Simulation summary

Crystal  Space group  System  Method  Result
TaZrMo4  #216  in the unit cell of HfZrMo4  DFT-HSE06  average DOS within approximately ±0.2 eV of the Fermi level 0.430 states/eV per atom
BaAuZn2  R-3m  on the lattice of BaPdZn2  r²SCAN+SOC  average DOS within approximately ±0.2 eV of the Fermi level 0.622 states/eV per atom; mean Fermi speed 5.292 10⁵ m/s
Al2ScPd2  C2/m  -  DFT (LDA)  average DOS within approximately ±0.2 eV of the Fermi level 0.395 states/eV per atom
Sc4HfAg  #123  -  DFT (LDA)  average DOS within approximately ±0.2 eV of the Fermi level 1.604 states/eV per atom
Li3Ru  #194  -  DFT-HSE06  average DOS within approximately ±0.2 eV of the Fermi level 0.426 states/eV per atom; spin polarisation near the Fermi level -60.41 %; maximum spin magnetic moment on a single atom 1.543 μB
Cu4SSeTe2  #156  (10-10) plane strained biaxially by +1%  DFT-PBEsol  average DOS within approximately ±0.2 eV of the Fermi level 0.695 states/eV per atom; strain energy 0.827 meV atom⁻¹; mean biaxial stress (tension positive) 0.603 GPa
TaV3C4  #221  -  WC  average DOS within approximately ±0.2 eV of the Fermi level 0.537 states/eV per atom
W3NbC4  P-6m2  -  mBEEF  average DOS within approximately ±0.2 eV of the Fermi level 0.304 states/eV per atom